Computed values

CsAg(SeO4)2 (C2/m)
functional: r²SCAN
EFG Vzz (Se): -9.56 ×10²¹ V/m²
electric field gradient asymmetry η at the selenium nucleus: 0.54